Computed values

transition-state theory on HSE06-D3(BJ)//r2SCAN+rVV10 with a ωB97M-V cluster correction run on otherwise H-covered Si(001)-2×1 with rebonded SB steps, reaction AsH2C(CH3)3(g) → AsHC(CH3)3* + H* (dissociative adsorption) at the two atoms of the upper terrace's last dimer (bare Si and bare Si), 4.73 nm² cell (remark: r2SCAN+rVV10 missed its lab check on barriers) finished: log10 of the surface reaction rate constant in s⁻¹, starting from the adsorbed state, at 400 °C = 7.5, log10 of the surface reaction rate constant in s⁻¹, starting from the adsorbed state, at 600 °C = 8.8, log10 of the surface reaction rate constant in s⁻¹, starting from the adsorbed state, at 800 °C = 9.6, log10 of the surface reaction rate constant in s⁻¹, starting from the adsorbed state, at 1000 °C = 10.1
transition-state theory on r2SCAN+rVV10 run on amorphous SiO₂ surface with an OH density of 4.1 nm⁻², reaction O-H* + O-SiH2(NEt2)* → (O)2SiH2* + HNEt2 (later ligand exchange; following O-H* + SiH2(NEt2)2 → O-SiH2(NEt2)* + HNEt2; the grafted Si is bonded to one O of the surface), 1.45 nm² cell (remark: this method missed its lab check on barriers; may be largely strain; one patch of a glass that a learned potential made) finished: log10 of the rate constant in s⁻¹ at 100 °C = 5.5, log10 of the rate constant in s⁻¹ at 200 °C = 7.0, log10 of the rate constant in s⁻¹ at 300 °C = 7.9, log10 of the rate constant in s⁻¹ at 400 °C = 8.5
transition-state theory on rev-vdW-DF2//r2SCAN+rVV10 run on H-terminated Si(001)-(2×1) with one monolayer of Ge on top, bare only at the reaction site, reaction GeH2* → Ge* + H2(g) (elimination from an adsorbed fragment; the group's H leaves with one of its own H atoms) bridging neighbouring atoms of two dimers in one row (Ge and Ge), 2.36 nm² cell (remark: not checked against measurements; a lower path may exist) finished: log10 of the rate constant in s⁻¹ at 400 °C = 3.5, log10 of the rate constant in s⁻¹ at 600 °C = 5.9, log10 of the rate constant in s⁻¹ at 800 °C = 7.4, log10 of the rate constant in s⁻¹ at 1000 °C = 8.5